Computed values

According to PBEsol, AlGaTeSSe [Cc] (1 + 1 superlattice) (remark: doubtful) has a CBM effective mass of 0.54 m_0. At the PBEsol level, ordered Al0.5Ga0.5N [P3m1, #156] (1 + 1 superlattice) shows a CBM effective mass of 0.23 m_0. At the MS2 level, aluminum orthoniobate (AlNbO4) [Fd-3m, #227] shows a CBM effective mass of 1.95 m_0. At the r²SCAN level, AuLa2LiO2S2 [P-4m2, #115] shows a CBM effective mass of 0.38 m_0. At the GLLB-SC level, PtGeSe [P213, #198] shows a CBM effective mass of 0.24 m_0. According to r²SCAN+D3(BJ), ordered ZnSe0.5S0.5 [P-4m2, #115] (1 + 1 superlattice) has a CBM effective mass of 0.17 m_0. According to r²SCAN, La2TeSO2 [C2/m, #12] (4 + 4 superlattice) has a CBM effective mass of 0.38 m_0. At the PBEsol level, BaSrMg2P2H2 [P3m1] (2 + 2 superlattice) (remark: doubtful) shows a CBM effective mass of 0.32 m_0. According to PBEsol+SOC, ZrO2 [P42/nmc] has a CBM effective mass of 0.76 m_0. At the EV93 level, HgBeSiGeAs4 [I-4, #82] (1 + 1 superlattice) shows a CBM effective mass of 0.24 m_0. At the SG4 level, MgGeSbAs [I212121] (3 + 3 superlattice) shows a CBM effective mass of 0.05 m_0. At the HSE06 level, ordered Mg0.5Zn0.5Se [P-421m, #113] (2 + 2 superlattice) shows a CBM effective mass of 0.19 m_0.